Simulation summary

amorphous InGaZnO4 (cooled at 270 K/ps), O atom (neighbours Zn at 1.91 Å (which has 5 O), Zn at 2.03 Å (3 O), In at 2.09 Å (5 O), Zn at 2.36 Å (5 O); 2.6 Å from the defect) at interstitial H (charge -1; as H on metal; nearest metals Zn at 1.6 Å, In at 1.8 Å, Zn at 3.0 Å, Ga at 3.2 Å and In at 3.3 Å); r2SCAN (remark: such values missed their lab check; a learned potential made the glass; usually not the lowest form at this charge; includes a lasting rearrangement of the glass); nuclear quadrupole coupling constant C_Q of ¹⁷O 3.84 MHz; asymmetry η_Q of the quadrupole coupling tensor 0.51
non-crystalline SiO2 with 4.1 surface OH groups per square nanometer, reaction O-H* + Ru(C6H6)(chd) → O-Ru(C6H6)(chd·H)* (Ru(C6H6)(chd) = (benzene)(1,3-cyclohexadiene)ruthenium) at a full inhibitor layer of acetic acid (bound by AcOH + OH* → C2H3O2* + H2O; 3.4 per nm²), less one molecule per cell,, 1.45 nm² periodic slab, gas held at 10 Pa; transition-state theory on r2SCAN+rVV10 (remark: not checked against measurements; a spectator ligand has slipped on or left its metal; an unconfirmed saddle; one patch of a glass that a learned potential made; the slab has a lower form; with estimated vibrations); Arrhenius parameter E_a for the rate constant from the adsorbed state at 250 °C 1.56 eV; base-10 logarithm of the Arrhenius A factor for reaction from the adsorbed precursor state in s⁻¹ at 250 °C 12.5; log k (base 10, k in s⁻¹) for the surface reaction from the adsorbed state at 250 °C -2.5; lg(k_rev/s⁻¹), T = 250 °C 8.5; log10 of the forward rate per site in s⁻¹ at 250 °C, ignoring the reverse reaction -10.2